When tetrakis(ethylmethylamido)hafnium adsorbed on H-terminated Ru(0001) with one H atom in every fcc hollow (1.01 nm² cell) is calculated with r2SCAN+rVV10 (remark: not checked against measurements; crowded by its periodic images), the molecular adsorption energy (negative if bound) is -1.25 eV.